- tetragonal MgInGaTe$_4$ [I$\bar{4}$, no. 82]: DFT-r2SCAN formation energy -0.61 eV/atom
- rhombohedral BaLaPt$_7$ [R$\bar{3}$m, no. 166]: DFT-r2SCAN formation energy -0.82 eV/atom
- orthorhombic Gd$_2$NiSi$_2$ [Cmcm, no. 63]: DFT-r2SCAN formation energy -0.79 eV/atom
- orthorhombic K$_4$Ba$_2$MnSi$_2$ [Amm2, no. 38]: DFT-r2SCAN formation energy -0.23 eV/atom
- tetragonal InTaO$_3$ [P4mm, no. 99]: DFT-PBE formation energy -2.14 eV/atom
- K2SiO3 [C2/m]: r2SCAN+rVV10 formation energy -2.55 eV/atom [lab value: K2SiO3 (phase not stated): formation enthalpy -372.5 kcal/mol (298 K, crystalline, from the elements)]
- Sr2Ag2NiO2Se2 [I4/mmm]: DFT-r2SCAN formation energy -1.50 eV/atom
- cubic Cs$_2$PbSnF$_6$ [Fm$\bar{3}$m, no. 225]: DFT-r2SCAN formation energy -2.64 eV/atom
- orthorhombic RbBe$_3$O$_2$N [Amm2, no. 38]: r2SCAN+rVV10 formation energy -1.95 eV/atom
- CoF3 [Cmmm]: DFT-HSE06 formation energy -2.22 eV/atom [lab value: CoF3 (R-3c): formation enthalpy -187 kcal/mol, or -2.03 eV/atom (single crystal, 298 K)]
- tetragonal SrFe$_2$Se$_4$ [I422, no. 97]: DFT-r2SCAN formation energy -0.97 eV/atom
- monoclinic MnVO$_3$ [Cc, no. 9]: r2SCAN+rVV10 formation energy -2.41 eV/atom
- trigonal KNiTeO$_6$ [P312, no. 149]: r2SCAN+rVV10 formation energy -1.08 eV/atom
- orthorhombic PdAlF$_5$ [Imma, no. 74], spin polarisation off: r2SCAN+rVV10 formation energy -2.74 eV/atom
- monoclinic IrAsP [P2$_1$/c, no. 14]: DFT-r2SCAN formation energy -0.64 eV/atom
- rhombohedral LiMnF$_3$ [R3c, no. 161]: r2SCAN+U formation energy -3.03 eV/atom